First-principles data

Sr₂TiGaN [P4/mmm, #123] / HSE06 / total magnetic moment per atom 0.22 Bohr magnetons per atom
Zn₅NiV₄O₁₆ [C2/m, #12] / PBEsol / total magnetic moment per atom 0.08 Bohr magnetons per atom
SnO [Pmn2₁, #31], applied [100]–[001] shear of +2.4% / HSE06 / computed direct band gap 2.772 eV; vs measured: unstrained SnO (P4/nmm): smallest direct gap 2.27 eV
Mg2LaAs2 [P-3m1] / AM05 / cell volume per atom 23.6 Å3/atom
YAuO2 [R-3m] / PBEsol / cell volume per atom 16.2 Å3/atom
CuCNSe [P6₃mc, #186] / r²SCAN / cell volume per atom 19.6 Å3/atom
SrCu₂O₂ [I4₁/amd, #141], biaxially strained by +0.5% in the (001) plane / rigid-ion Morse (force field) (remark: doubtful: it relaxed to a cell whose proportions differ from the given one's by over 8%) / cell volume per atom 13.8 Å3/atom
ScZr₂HgN [P4/mmm, #123] / r2SCAN+D3(BJ)+SOC / formation energy per atom -1.14 eV atom⁻¹
Ag₂TlBiCl₆ [R3, #146] / HSE06+BSE / EB of the lowest-lying direct exciton 0.662 eV / lowest bright exciton energy 3.208 eV / 589 nm refractive index with excitonic contributions included 2.242
La₄Se₃SCl₄ [Pm, #6], biaxially strained by -1.2% in the (001) plane / PET-OMat-S (machine-learned potential) / E(ε) − E(0) 2.326 meV/atom / half-trace of the in-plane stress tensor (compression negative) -1.249 GPa
SrSeO4 [I41/a], -2.25% biaxial strain in the (001) plane, other dimensions held / r²SCAN / E(ε) − E(0) 9.212 meV/atom / half-trace of the in-plane stress tensor (compression negative) -4.995 GPa
Ag5Sn [R32] / vdW-DF3-opt2 / cell volume per atom 18.0 Å3/atom
Cs₂MgIBr₃ [Immm, #71] / vdW-DF-C09 / directional harmonic mean hole mass ⟨1/mh*⟩⁻¹ 0.991 m_0 / energy relative to the composition-weighted average of Cs₂MgBr₄ and Cs₂MgI₄ in their I4/mmm forms 35.32 meV/atom
BeCuAs [R-3m] / HSE06 / computed bandgap 1.11 eV
HgTlInSnBr₄ [Cm, #8] / r²SCAN / directional harmonic mean hole mass ⟨1/mh*⟩⁻¹ 0.581 m_0
Sr2PtO4 [Cmmm] / r²SCAN / CBM effective mass 1.71 m_0